Computed values

1. amorphous In-Zn oxide (In:Zn = 1:2), Zn atom (bonded to 4 O at 1.96 to 2.04 Å), defect-free, quenched sample 6: LAK on r²SCAN geometries (remark: such values missed their lab check; a learned potential made the glass) ⁶⁷Zn quadrupolar coupling constant C_Q -6.7 MHz
2. clean Ge(001)-2x1, neutral Ga atom on Ge's site, surface supercell of 1.28 nm²: HSE06-D3(BJ)//r²SCAN+rVV10 (remark: r2SCAN+rVV10 missed its lab check) layer-9-to-layer-2 segregation energy, negative values favour segregation 0.02 eV
3. aqueous cleavage of the Si-Si bond of SiH2-SiH2 in the ring SiH2(SiH2)4 (a cluster model of amorphous silicon) by HF, direct mechanism with no adduct intermediate, 3 additional explicit waters, etchant concentration 1 mol/L: r²SCAN-D4/SMD//B3LYP-D4 (remark: this method missed its lab check) ΔG‡(25 °C, largest rise from reactants or any earlier minimum) 102.7 kJ mol⁻¹, common logarithm of the transition-state theory (TST) rate per bond per second in 1 molar etchant at 25 °C -5.2
4. aqueous oxidation of the Si-H bond of SiH2(NH2)-H (a cluster model of hydrogen-rich nitride or polysilazane) by HO2⁻, with 3 extra water molecules treated explicitly, 1 mol L⁻¹ etchant, oxidation via a multistep mechanism: ωB97M-V/SMD//B3LYP-D4 (remark: this method missed its lab check; no saddle was found, so a constrained structure stands in for it) electronic energy of the first saddle point (Si–O bond formation) measured from the separated reactants -20.5 kJ mol⁻¹
5. amorphous Ga-Zn oxide (Ga:Zn = 1:2), O atom (bonded to 1 Ga and 3 Zn; 3.61 Å from the defect) at interstitial H (charge +1; as a hydroxyl; nearest metals Zn at 2.3 Å, Zn at 2.4 Å, Ga at 2.5 Å, Zn at 2.5 Å and Zn at 2.5 Å): DFT (r2SCAN) (remark: not checked against measurements; a learned potential made the glass; without the cell's charged background, about 0.2 eV higher per unit of positive charge; with the core hole its sign may differ) initial-state O 1s core-level shift (CLS) from the mean O binding energy in the defect-free film 0.53 eV, defect-induced initial-state shift in the O 1s binding energy of the same atom 0.20 eV
6. amorphous In-Ga-O with In:Ga = 2:1, O atom (bonded to 3 In and 1 Ga; 3.31 Å from the defect) at interstitial H (charge -1; as H on metal; nearest metals Ga at 1.7 Å, In at 1.9 Å, In at 2.9 Å, In at 3.2 Å and Ga at 3.6 Å): HSE06 on r²SCAN geometries (remark: such values missed their lab check; a learned potential made the glass; usually not the lowest form at this charge; the sign means little, as η is near 1) ¹⁷O quadrupole coupling C_Q (eQV_zz/h) -2.05 MHz
7. Ag at the Σ5 (210)[001] symmetric tilt grain boundary in bcc W, one solute atom per 0.90 nm²: DFT (r2SCAN) (remark: only its sign was checked against measurements) Rice-Wang change in cleavage work per impurity atom (negative when embrittling), impurity left in place on cleavage -0.43 eV, W_sep(segregated) − W_sep(clean), as-cleaved solute position -0.08 J/m2
8. Ga on Hf's site near the interface of amorphous HfO2 on amorphous InGaZnO4, 5.9 Å into the amorphous HfO2 from interface 2, at a site bonded to 7 O: TASK (remark: one site in one model; one charge is only metastable; the glass itself may hold the carrier; the same calculation in HSE06 missed its lab check) thermodynamic transition level ε(0/-1) relative to the valence band maximum of amorphous InGaZnO4 0.17 eV